| crystal | system | theory | remark | result |
|---|---|---|---|---|
| gaseous Rh(acac)(C4H6) | name: (acetylacetonato)(butadiene)rhodium | B2GP-PLYP-D3(BJ)//ωB97X-D3(BJ) | not checked against measurements | ionisation energy (vertical) 7.65 eV; adiabatic ionization potential 7.47 eV; EA (adiabatic) 0.10 eV; first VDE of the corresponding monoanion 0.92 eV |
| antiparallel bilayer of HfS2 on GaS sliding from AbbA BaC to AbbA CbA stacking | registry given bottom first, anions in caps, strained to a shared lattice constant a | optB86b-vdW | not checked against measurements; sensitive to the choice of valence shells | interlayer binding energy (in AbbA CbA stacking) 20.81 meV/Å²; sliding barrier (out of AbbA CbA stacking) 21.50 meV per unit cell; sliding barrier per area (out of AbbA CbA stacking) 1.914 meV/Å²; sliding barrier (out of AbbA BaC stacking) 6.83 meV per unit cell; peak interlayer shear stress (out of AbbA CbA stacking) 408 MPa |
| gaseous Ir(EtCp)(CO)2⁻ | doublet, anion of: dicarbonyl(ethylcyclopentadienyl)iridium | ωB97X-D3(BJ) | - | lowest Hirshfeld ligand spin population ρs(CO) 0.16; Hirshfeld spin pop. per CO ligand (max) 0.30 |
| free pair of neutral hydrogen and calcium atoms | collision: head-on, energy: CM frame, electronic state: lowest found | scalar-relativistic MP2 | not checked against measurements | turning-point distance for a collision energy of 1000 eV 0.1343 Å; turning-point distance for a collision energy of 3000 eV 0.0637 Å |